Computed values

1. diamond cubic Si, pair made of a substitutional platinum dopant and a substitutional tin dopant, in its lowest form at each charge: DD-r2SCAN (remark: the spin is unsure) relaxation volume in charge state 0 9.2 Å³, (dE_f/dε_∥)_min over orientations, (001) biaxial strain, tension positive, q = 0 -153 meV/%, maximum dE_f/dε over defect orientations for biaxial tensile strain in the (001) plane, charge state 0 -32 meV/%, strain derivative of the defect formation energy for uniaxial stress along [110] (tensile strain positive), charge state 0, minimum over defect orientations -166 meV/%, strain derivative of the defect formation energy for uniaxial stress along [110] (tensile strain positive), charge state 0, maximum over defect orientations 23 meV/%
2. 4H-SiC, pair made of vanadium substituting for silicon and interstitial carbon, in its lowest form at each charge: HSE06 (remark: not checked against measurements) relaxation volume in charge state 0 13.6 Å³, strain derivative of the formation energy in charge state 0 under tensile biaxial strain in the (001) plane -486 meV/%, strain derivative of the defect formation energy for uniaxial stress along [100] (tensile strain positive), charge state 0, minimum over defect orientations -247 meV/%, strain derivative of the defect formation energy for uniaxial stress along [100] (tensile strain positive), charge state 0, maximum over defect orientations -82 meV/%
3. monoclinic HfO2 in P21/c, Lu on Hf's site next to W on Hf's site, in its lowest form at each charge: r²SCAN (remark: not checked against measurements) trace of the relaxation volume tensor for q = +1, E_F at the VBM -1.3 Å³, relaxation volume in charge state +1 with the Fermi level at the conduction band minimum -0.4 Å³, slope of defect formation energy vs. (001) biaxial tensile strain, charge state +1, Fermi level at VBM 26 meV/%, formation energy strain slope, uniaxial tension ∥ [100], q = +1, E_F − E_VBM = 0 36 meV/%